| formula | symmetry | case | theory | result |
|---|---|---|---|---|
| Ag1 Al1 Au2 | P4/mmm | - | DFT-r2SCAN | volume 16.7 Å³/atom |
| Fe2 Ir1 Rh6 | C2/m | - | DFT-PBEsol | longitudinal speed of sound in a polycrystal 5.875 km/s; transverse speed of sound in a polycrystal 3.201 km/s; elastic Debye temperature 450.2 K |
| P1 Ru1 Ta1 | Pnma | neutral Ru(Ta) defect, 24-atom cell | DFT-HSE06 | density of states within about 0.4 eV of the Fermi level 0.239 states/eV per atom |
| Cr1 N1 Si1 Ti1 | R3m | - | r²SCAN+rVV10 | density of states within about 0.2 eV of the Fermi level 0.545 states/eV per atom; mean Fermi velocity 3.458 10⁵ m/s; spin polarisation near the Fermi level -7.07 %; largest spin moment on one atom 2.033 μB |
| Br1 O1 Y1 | P4/nmm | - | DFT-HSE06 | median energy of the optical transitions 9.432 eV |
| Y2PdGa | P4/mmm | - | DFT-HSE06 | density of states within about 0.2 eV of the Fermi level 0.476 states/eV per atom; mean Fermi velocity 5.140 10⁵ m/s |
| Co4AgSe8 | I-4m2 | neutral Se vacancy (3-fold site), 26-atom cell | DFT-r2SCAN | mean outward shift of the defect site's first shell of neighbours 0.158 Å; largest shift of a host atom 0.164 Å |
| In4Ga4SSe7 | P1 | neutral Se interstitial, 32-atom cell, from the pure elements | r²SCAN+D3(BJ) | formation energy 0.42 eV |